- Y2Au3Zn2 (Cmcm): DFT-r2SCAN average Y Bader charge 1.81 e, average Au Bader charge -1.33 e, average Zn Bader charge 0.18 e
- tetragonal BiSr2KF8 (I4/mmm): DFT-r2SCAN convex hull distance ΔE_hull 9 meV atom⁻¹, cohesive energy per atom 4.65 eV atom⁻¹, theoretical density 4.90 g/cm^3, formation energy per atom including spin-orbit coupling -3.457 eV atom⁻¹
- orthorhombic Mg3CaSr3 (Cmmm): DFT-r2SCAN average interband ε₂ between 800 and 2500 nm 24
- monoclinic LiK2BS3 (C2): DFT-r2SCAN formation energy -1.23 eV atom⁻¹
- tetragonal Pt4Fe5 (I4/mmm): DFT-r2SCAN Fe–Fe nearest-neighbor distance 2.67 Å, Fe–Pt nearest-neighbor distance 2.67 Å
- monoclinic Ga2Zn6Ag3 (C2/m): DFT-r2SCAN CIELAB lightness 92, a* 0.00, CIELAB b* 0.00, C* (CIELAB color) 0.00
- RbAgPuTeSe2 (P21/m): DFT-HSE06 calculated electronic band gap 0.00 eV
- orthorhombic Zn5AgSc6 (Cmmm): DFT-r2SCAN compression modulus 83 GPa
- orthorhombic CuCeCsS3 (Cmcm): r2SCAN+rVV10 m_e*[100] 12 mₑ, m_e*[001] 42 mₑ
- orthorhombic Pd2LaGe (Pnma): DFT-r2SCAN number of electrons in occupied 4s states per Ge atom 1.4, band center ε_4s − E_F of occupied Ge states -9.13 eV, number of electrons in occupied 4p states per Ge atom 2.9, band center ε_4p − E_F of occupied Ge states -3.16 eV
- orthorhombic RhNi2Te4 (Imma): DFT-r2SCAN 450 nm reflectance 51 %, 550 nm reflectance 52 %, 633 nm reflectance 52 %, 650 nm reflectance 53 %
- rhombohedral SnRh4Sc3 (R-3m): DFT-r2SCAN mean atoms-in-molecules (AIM) basin volume for Sc 9.9 Å^3, mean atoms-in-molecules (AIM) basin volume for Rh 21.1 Å^3, mean atoms-in-molecules (AIM) basin volume for Sn 17.6 Å^3
- 4Ha-tantalum diselenide: r2SCAN+rVV10 elastic stiffness constant C11 166 GPa, elastic stiffness constant C12 52.0 GPa, elastic stiffness constant C13 9.5 GPa, elastic stiffness constant C33 45.6 GPa, elastic stiffness constant C44 11.4 GPa
- KFe(SO4)2 (C2/m): DFT-HSE06 largest magnitude of the magnetisation integrated over one Fe-centred atomic sphere 4.09 μ_B
- tetragonal Ga9Mg2Y (P4/mmm): DFT-r2SCAN interband ε_2 at 0.5 eV 183, interband ε_2 at 0.75 eV 83, interband ε_2 at 1 eV 71, interband ε_2 at 1.25 eV 70, interband ε_2 at 1.5 eV 52, interband ε_2 at 2 eV 27
- trigonal CoGeIrO6 (P-31c): r2SCAN+U shifted to the HSE06 gap n_∞ 3.14, clamped-ion dielectric permittivity ε(∞) 9.83, refractive index n (λ = 589 nm) 3.52, zero-frequency electronic birefringence Δn(0) 0.497, 589 nm birefringence 0.103, direct-transition absorption onset at α = 1 × 10⁴ cm⁻¹ 1.29 eV
- hexagonal Zn2Zr (P6/mmm): DFT-r2SCAN 450 nm reflectance 43 %, 550 nm reflectance 46 %, 633 nm reflectance 49 %, 650 nm reflectance 49 %
- monoclinic Mo2FeS4 (C2/c): DFT-r2SCAN formation energy -0.77 eV atom⁻¹
- monoclinic W2TlNaO8 (P2/c): DFT-r2SCAN m_e*[001] 2.4 mₑ, m_e* along b 4.5 mₑ, m_e*[100] 35 mₑ
- tetragonal Ru2MnTi (P4/mmm): DFT-r2SCAN on-site magnetic moment m_Ti -0.10 μ_B, on-site magnetic moment m_Mn 3.48 μ_B
- monoclinic BiSn2Ti8 (C2/m): DFT-r2SCAN volume per atom 18.7 A^3/atom
- mitscherlichite (K2CuCl4·2H2O): r2SCAN+U number of electrons in occupied 1s states per H atom 0.4, occupied H 1s band centre relative to the VBM -7.42 eV, number of electrons in occupied 3p states per Cl atom 5.7, occupied Cl 3p band centre relative to the VBM -1.26 eV
- hexagonal Sr3Na3SbP2 (P-62m): r2SCAN+rVV10 shifted to the HSE06 gap calculated E_onset − E_g 0.47 eV, direct-transition absorption onset at α = 10 × 10⁴ cm⁻¹ 2.62 eV, linear absorption coefficient (direct transitions, 589 nm) 2.4 per μm, ideal PCE at 0.5 μm absorber thickness (direct transitions only) 17.5 %
- orthorhombic Pt4Ir2V5 (Pbam): DFT-r2SCAN net spin magnetic moment including spin–orbit interaction 0.00 μB per formula unit
- rhombohedral Tl3F4 (R-3m): DFT-r2SCAN hole effective mass in the ab plane 6.8 mₑ, hole effective mass along c 8.6 mₑ
- hexagonal GaV4SiC2 (P-6m2): DFT-r2SCAN V–C nearest-neighbor distance 2.01 Å, V–Si nearest-neighbor distance 2.53 Å, V–Ga nearest-neighbor distance 2.68 Å
- orthorhombic Bi2Au3Mg8 (Cmmm): DFT-r2SCAN 450 nm reflectance 54 %, 550 nm reflectance 50 %, 633 nm reflectance 55 %, 650 nm reflectance 55 %
- hexagonal PbRbAs (P63mc): r2SCAN+rVV10 slope of E_g versus pressure 23.0 meV/GPa, calculated V(dE_g/dV) -0.58 eV, calculated slope of the minimum direct gap vs. ln(V/V_0) -0.47 eV, bulk modulus B 25.3 GPa
- bcc hafnium: DFT-r2SCAN volume-normalized absorption cross section of a small nanosphere in water (400–700 nm) 26 μm²/μm³, volume-normalized absorption cross section of a small nanosphere in water (700–1350 nm) 5.6 μm²/μm³
- hexagonal Ru3Sc3AsP2 (P-62m): DFT-r2SCAN number of electrons in occupied 3d states per Sc atom 1.9, band center ε_3d − E_F of occupied Sc states -2.81 eV, number of electrons in occupied 4d states per Ru atom 7.4, band center ε_4d − E_F of occupied Ru states -2.62 eV, number of electrons in occupied 4s states per As atom 1.5, band center ε_4s − E_F of occupied As states -12.89 eV
- rhombohedral K2GeO6H6 (R-3): r2SCAN shifted to the HSE06 gap n_∞ 1.58, clamped-ion dielectric permittivity ε(∞) 2.51, refractive index n (λ = 589 nm) 1.60, zero-frequency electronic birefringence Δn(0) 0.008, 589 nm birefringence 0.008, Abbe's number 70
- orthorhombic Pd2Rh3Ca8 (Cmmm): DFT-r2SCAN main component V_zz of the EFG tensor at Pd -4.03 ×10²¹ V/m², Pd-site field-gradient asymmetry parameter 0.03, Pd quadrupolar coupling constant C_Q (absolute value) 64.3 MHz, highest ν_NQR(Pd) 19.3 MHz